| formula | space group | case | method | remark | result |
|---|---|---|---|---|---|
| Mn$_4$CuZnC$_2$ | No. 187 | - | r2SCAN with spin–orbit coupling | - | orbital moment per Zn atom (M ∥ c) -0.002 μ_B; Zn orbital moment for magnetization along the a axis -0.002 μ_B |
| Cu$_2$C$_2$N$_3$H$_2$Br$_2$ | No. 15 | - | r2SCAN shifted to the HSE06 gap | - | α$_{dir}$(589 nm) 35 per μm; ideal solar conversion efficiency of a 0.5 micron thick PV cell without phonon-assisted absorption 27.3 % |
| amorphous HfO2 | - | Ca on Hf's site, mean over sites | HSE06 hybrid DFT | this method missed its lab check; a learned potential made the glass | vertical CTL (-1 → -2) vs. VBM 2.87 eV; E$_C$ − E$_t$, vertical transition -1 → -2 2.79 eV |
| CoNi$_2$Pt$_3$ | No. 65 | - | r2SCAN with spin–orbit coupling | - | orbital moment per Co atom (M ∥ c) 0.109 μ_B; Co orbital moment for magnetization along the a axis 0.062 μ_B |
| Bi$_2$Sn$_2$O$_7$(110) grown on Gd$_2$Ti$_2$O$_7$(110) | - | - | r2SCAN+rVV10 with HSE06 band edges | 4f levels left out | VBO (Bi$_2$Sn$_2$O$_7$ relative to Gd$_2$Ti$_2$O$_7$) 0.36 eV; CBO (Bi$_2$Sn$_2$O$_7$ relative to Gd$_2$Ti$_2$O$_7$) -0.76 eV |
| Cu2HgSnSeS3 | Cm | - | r2SCAN meta-GGA | - | square root of the a-axis mean-square displacement of Sn at 298 K 0.100 angstrom; b-axis RMS displacement of Sn at 298 K 0.102 angstrom; √⟨u_c²⟩ of Sn at 298 K 0.097 angstrom; square root of the a-axis mean-square displacement of Se at 298 K 0.105 angstrom; b-axis RMS displacement of Se at 298 K 0.112 angstrom; √⟨u_c²⟩ of Se at 298 K 0.111 angstrom |
| Ge | - | complex formed by a substitutional In atom and a substitutional Al atom | HSE06 hybrid DFT | - | μ$_{spin}$(q = 0) 0 μ_B; μ$_{spin}$(q = -1) 1 μ_B; μ$_{spin}$(q = -2) 0 μ_B |
| SnNb$_2$O$_6$ | No. 15 | substitutional Ti impurity at the Nb site, under the most favorable growth conditions for the defect | r2SCAN with HSE06 band edges | further charges may be stable | ΔH$_f$ (E$_F$ = E$_{VBM}$ + E$_g$/2) 0.55 eV |
| CdZnTe$_2$(112) [zincblende (110)]/SiO$_2$(100) (I$\bar{4}$2d) interface | - | - | r2SCAN+rVV10 | - | work of separation (WoS) 0.13 J m-2; shortest interatomic distance across the interface 3.33 angstrom; interface dipole Δ 0.00 eV |
| ScW4O12 | C2/m | - | r2SCAN+U | - | C35 -21.4 GPa |
| Ca$_4$SiN$_4$ | No. 14 | p-type carriers | r2SCAN with spin–orbit coupling | The holes are so heavy that they may hop rather than move in bands, which the calculation assumes | maximum PF/τ at 300 K 6.9 ×10¹⁰ W/(m K² s); maximum PF/τ at 600 K 8.8 ×10¹⁰ W/(m K² s); maximum PF/τ at 900 K 9.2 ×10¹⁰ W/(m K² s) |
| Sc$_2$Rh$_4$Ir$_2$C | No. 139 | Ir-193 Mossbauer data | r2SCAN meta-GGA | - | iridium quadrupole splitting Δ -1.67 mm/s; EFG tensor eigenvalue V$_{zz}$ for Ir -10.8 ×10²¹ V/m²; η$_Q$(Ir) 0.00 |
| CsSrNpBr$_6$ | No. 9 | - | r2SCAN+rVV10 | - | m(Np) 3.76 μ_B |
| VNi$_3$Ir | No. 8 | - | r2SCAN meta-GGA | - | EFG tensor eigenvalue V$_{zz}$ for Ir -10.4 ×10²¹ V/m²; η$_Q$(Ir) 0.11 |
| TaNi14Ga | P4/mmm | - | r2SCAN with spin–orbit coupling | - | MCA constant 0.47 MJ/m³; magneto-crystalline anisotropy energy E$_{MCA}$ 0.13 meV per magnetic atom; anisotropy field B$_a$ 2.7 T; hardness parameter κ 1.77; upper bound on (BH)_max 38 kJ/m³ |
| V$_2$Ni$_9$Ge | No. 123 | - | r2SCAN with spin–orbit coupling | - | MCA constant 0.23 MJ/m³; magneto-crystalline anisotropy energy E$_{MCA}$ 0.096 meV per magnetic atom |
| Zr$_2$MnIr | No. 123 | - | r2SCAN with spin–orbit coupling | - | MCA constant -0.12 MJ/m³; magneto-crystalline anisotropy energy E$_{MCA}$ -0.053 meV per magnetic atom |
| OsBr$_2$Cl$_2$ | No. 65 | - | r2SCAN with spin–orbit coupling | - | orbital moment per Os atom (M ∥ c) 0.146 μ_B; orbital moment per Cl atom (M ∥ c) 0.027 μ_B; Os orbital magnetic moment (spin quantization axis along b) 0.116 μ_B; Cl orbital magnetic moment (spin quantization axis along b) 0.027 μ_B |
| PbTi$_3$O$_7$(100) grown on Bi$_2$In$_4$S$_9$(001) | - | - | r2SCAN+rVV10 with HSE06 band edges | this method missed its lab check | CBO (PbTi$_3$O$_7$ relative to Bi$_2$In$_4$S$_9$) 0.25 eV |
| Pb$_2$ZrTiO$_6$(110) [perovskite (100)] grown on cubic CdS(100) | - | - | r2SCAN+rVV10 with HSE06 band edges | this method missed its lab check | CBO (Pb$_2$ZrTiO$_6$ relative to CdS) 1.11 eV |
| Sc$_8$PdAu$_2$ | No. 12 | Au-197 Mossbauer data | r2SCAN meta-GGA | - | gold quadrupole splitting Δ -2.01 mm/s; EFG tensor eigenvalue V$_{zz}$ for Au -18.6 ×10²¹ V/m²; η$_Q$(Au) 0.33 |
| V2Te2O9 | P21/c | Si on V's site, site 4e at 0.29 0.54 0.26 | r2SCAN with HSE06 band edges | - | classical electron capture barrier for charge state 0 0.17 eV |
| Nb$_6$C$_5$–InGaAs$_2$(001) interface | - | - | r2SCAN meta-GGA | - | interfacial energy γ 1.41 J m-2 |
| YAuO$_2$ | No. 166 | - | r2SCAN meta-GGA | - | EFG tensor eigenvalue V$_{zz}$ for Au -36.9 ×10²¹ V/m²; η$_Q$(Au) 0.00; abs(C$_Q$) for Au 489 MHz; highest Au NQR frequency 244 MHz |